1. Bi$_3$ScS$_6$ (P2$_1$/c): HSE06 calculated band-gap energy 2.37 eV
2. double perovskite LiBa$_2$ReO$_6$: HSE06 calculated band-gap energy 3.25 eV
3. Ca$_3$Pr$_4$C$_2$Br$_{10}$ (P$\bar{1}$): HSE06 (remark: 4f levels left out) calculated band-gap energy 2.43 eV
4. Sr$_3$Y$_8$CrF$_{32}$ (P1): r2SCAN0 calculated band-gap energy 6.59 eV
5. Ba2GeO4 (Pna21): HSE06 calculated band-gap energy 5.74 eV
6. Y2Bi4S9 (C2/m): HSE06+D3 calculated band-gap energy 2.15 eV
7. Sr3Ag2S4 (P63mc): r2SCAN+rVV10 calculated band-gap energy 1.99 eV
8. PtSnS (Pca2$_1$): HSE06 calculated band-gap energy 1.04 eV
9. KCuZrTe3 (Cmcm): HSE06 calculated band-gap energy 0.17 eV
10. TaO(AsO$_4$) (C2/c): HSE06 calculated band-gap energy 5.34 eV
11. Cs$_2$InBr$_3$F$_2$ (P4/mmm): r2SCAN+rVV10 calculated band-gap energy 3.30 eV
12. BeCoAlO$_4$ (Pnma): HSE06 calculated band-gap energy 4.10 eV
13. CdSc$_2$S$_4$ (Fd$\bar{3}$m): HSE06 calculated band-gap energy 1.96 eV [expt.: band gap 2.3 eV (spinel)]
14. SrNdCoSi (P4/nmm): r2SCAN+rVV10 (remark: 4f levels left out) calculated band-gap energy 0.00 eV
15. Ca$_9$CdO$_{10}$ (C2/m): HSE06 calculated band-gap energy 5.09 eV
16. Zn$_4$BeS$_5$ (I$\bar{4}$m2): HSE06 calculated band-gap energy 3.81 eV